Calculated properties

Task: estimate the B2GP-PLYP-D3(BJ)//ωB97X-D3(BJ) result for gaseous NiCl2 (name: nickel dichloride) (remark: not checked against measurements).
Answer: vertical ionization energy 11.40 eV, adiabatic electron affinity 3.43 eV and anion vertical detachment energy 3.55 eV

Q: What does r2SCAN+rVV10 give for perovskite CaTiO3 with 4 Ca replaced by La and 4 Ti by Al in a supercell of 8 formula units (one SQS realization, zero-stress geometry, s.g. P1, a ≤ b ≤ c in pseudocubic notation) (remark: not checked against measurements)?
A: The lattice constant a is 3.789 Å, the lattice constant b is 3.809 Å, the lattice constant c is 3.814 Å and the volume per formula unit is 55.04 Å³.

Task: estimate the a collision-limit estimate on ωB97M(2)//PBE0-D3(BJ) result for the gas-phase reaction [Ti(SMe)4]2 → 2 Ti(SMe)4 (remark: not checked against measurements).
Answer: log10 of an upper bound on the high-pressure rate constant in s⁻¹ (200 °C) 6.0, log10 of an upper bound on the high-pressure rate constant in s⁻¹ (300 °C) 8.6 and log10 of an upper bound on the high-pressure rate constant in s⁻¹ (400 °C) 10.4

Q: What does r2SCAN+rVV10 give for a surface Mo atom (bonded to H and 10 Mo, and to 2 C of the adsorbate; 0.1 Å above the adsorbate-free surface's top heavy atom) beside intact adsorbed acetylacetone (enol) on bare Mo(110) (coverage 0.89 per nm²)?
A: The bond length Mo-H is 2.04 Å, the shortest bond length Mo-Mo is 2.70 Å, the longest bond length Mo-Mo is 3.17 Å, the shortest bond length Mo-C (to the adsorbate) is 2.40 Å and the longest bond length Mo-C (to the adsorbate) is 2.55 Å.

Q: What does LAK on r2SCAN geometries give for an In atom (with a share of the trapped electrons; neighbours O at 2.28 and 2.30 Å; nearest metal Zn at 3.39 Å; 3.65 Å from the defect) at an O vacancy holding one H (charge -1; as H on metal; the missing O was bonded to 2 In and 1 Ga; nearest metals Ga at 1.6 Å, In at 2.3 Å, Ga at 3.3 Å, In at 3.6 Å and In at 3.7 Å) in InGaZnO4 (amorphous, low density, 4.75 g/cm³) (remark: such values missed their lab check, which had only other elements; a learned potential made the glass; metals trap two of the electrons, and in HSE06 such forms are almost never as stable as charge +1)?
A: The quadrupole coupling C_Q of ¹¹⁵In is 286 MHz and the field-gradient asymmetry η is 0.13.

Task: estimate the HSE06-D3(BJ)//r2SCAN+rVV10 with a CCSD(T) cluster correction result for the etch step (*O)Si(OH)3 + H2O(g) → *OH + Si(OH)4(g) (H2O breaking the last Si-O back bond; once the site has reacted with 1 H2O) on α-quartz SiO2(0001) surface with 9.7 geminal OH groups per nm² (simulation box with 1.44 nm² in-plane area) (remark: r2SCAN+rVV10 missed its lab check on barriers; a better way to the gas may need less; a higher saddle may lie on the way).
Answer: overall barrier (largest rise from any state to a later one, desorption included) 1.76 eV

Q: What does PBE0-D3(BJ)//ωB97X-D3(BJ) give for the gas-phase ion-pair formation e⁻ + Si(O)MeF → SiMeF⁺ + O⁻ + e⁻ (remark: not checked against measurements)?
A: The thermochemical threshold energy at 0 K is 13.38 eV.

Q: What does DFT-HSE06 give for F_O in polar orthorhombic ZrO2 (site 4a, local environment Zr: 3, O: 1, mean bond length at the site 2.23 Å) (remark: this method missed its lab check on levels)?
A: The zero phonon line (hole capture at charge 0) is 5.14 eV, the relaxation energy (hole capture at charge 0) is 0.99 eV, the mean phonon energy (hole capture at charge 0) is 65 meV, the lower bound on the Huang Rhys factor (hole capture at charge 0) is 15.2, the classical barrier to nonradiative capture (hole capture at charge 0) is 4.37 eV and the emission peak if radiative (hole capture at charge 0) is 4.15 eV.

Q: What does rev-vdW-DF2//r2SCAN+rVV10 give for the etch step (*N)2(*NH)Si(NH2) + HF(g) → (*N)(*NH)SiF(NH2) + *NH (HF breaking the Si-N back bond (to *N), with a neighbouring group of the surface as the proton's relay) on β-phase Si3N4(0001) with mixed surface termination, 6.0 NH2 plus 6.0 NH per nm² (periodic surface cell, 1.50 nm² in area) (remark: r2SCAN+rVV10 missed its lab check on barriers)?
A: The activation barrier (from the adsorbed state) is 1.90 eV and the transition-state energy (relative to the separated reactants) is 1.19 eV.

Task: estimate the rev-vdW-DF2 result for an ordered monolayer of the amine C18H39N (R-NH2 → RNH2*, R = octadecyl) on adsorbate-free anatase TiO2(101) (coverage 2.58 molecules nm⁻², 1 per surface cell).
Answer: number of gauche bonds in the tails 0 per cell, mean number of bonds to the surface 1 per molecule and bond length from the molecule's N to the surface's Ti 2.29 Å

Task: estimate the transition-state theory on rev-vdW-DF2//r2SCAN+rVV10 result for the reaction [CH3O]* + Ru(EtCp)2 → EtCp* + [CH3O]Ru(EtCp) (Ru(EtCp)2 = bis(ethylcyclopentadienyl)ruthenium) at a full inhibitor layer of trimethoxy(phenyl)silane (bound by SiPh(OMe)3 → SiC8H11O2* + CH3O*; 1.1 per nm²) on clean (100)-oriented TiN surface (A = 1.78 nm², P = 10 Pa) (remark: not checked against measurements; no saddle was found; the products lie above the transition state; with estimated vibrations).
Answer: log10 of the reaction probability per collision (250 °C) -34.8

Q: What does ωB97M-V//ωB97X-D3(BJ) give for gaseous WH4 (name: tungsten tetrahydride)?
A: The ground-state spin multiplicity is 3.

Task: estimate the B2GP-PLYP-D3(BJ)//ωB97X-D3(BJ) result for the gas-phase dissociation Ru(EtCp)Me → Ru(EtCp) + CH3 (remark: not checked against measurements).
Answer: bond dissociation energy at 0 K 3.02 eV

Q: What does RPBE//r2SCAN+rVV10 give for a neutral Zn atom on Ga's site in clean GaAs(001) beta2(2x4) (slab model with a 2.55 nm² lateral cell) (remark: r2SCAN+rVV10 missed its lab check; a carrier lies partly on the slab's underside; may include the trapping of the dopant's carrier)?
A: The segregation energy from the sixth atomic layer to the second atomic layer (a fourfold site) (negative if favourable) is 0.21 eV, the segregation energy from the sixth atomic layer to the second atomic layer (a threefold site) (negative if favourable) is -0.11 eV and the segregation energy from the sixth atomic layer to the fourth atomic layer (negative if favourable) is -0.02 eV.

Task: estimate the LC-ωPBE-D3(BJ)/SMD//B3LYP-D4 result for the aqueous reaction of water with the GeSn model cluster GeF3-SnH3 that breaks the Ge–Sn bond (associative pathway in pure water, 3 extra explicit H2O) (remark: this method missed its lab check).
Answer: Gibbs energy of the reactant complex relative to the separated reactants (25 °C) 27.4 kJ/mol, Gibbs energy of the first intermediate relative to the separated reactants (adduct, 25 °C) 42.9 kJ/mol, Gibbs energy of the second transition state relative to the separated reactants (Ge-Sn breaks and 2 H transfers, 25 °C) 181.1 kJ/mol, Gibbs energy of the second intermediate relative to the separated reactants (with the bond broken and a new group on the center, 25 °C) 168.3 kJ/mol, Gibbs energy of the third transition state relative to the separated reactants (H transfer, 25 °C) 172.3 kJ/mol and Gibbs energy of the product complex relative to the separated reactants (25 °C) 34.1 kJ/mol

Task: estimate the r2SCAN+rVV10 result for the reaction Ni* + Cl* + Hdmae(g) → Ni(dmae)* + HCl(g) (dmae = 2-dimethylaminoethoxide) at a top Ni atom (originally bonded to 5 Cl) on NiCl2(10-14) (1.44 nm² cell) (remark: not checked against measurements).
Answer: reaction energy of the ligand's uptake -0.74 eV